Simulation summary

YScO3 (001)/cubic La2O3 (110) heterointerface
functional: r2SCAN+rVV10 with HSE06 band edges
valence-band edge of YScO3 above that of La2O3: -0.214 eV
conduction-band edge of YScO3 above that of La2O3: 1.18 eV

InSb (100)/LiH (100) heterointerface
functional: r2SCAN+rVV10 with HSE06 band edges
valence-band edge of InSb above that of LiH: 2.16 eV
conduction-band edge of InSb above that of LiH: -1.71 eV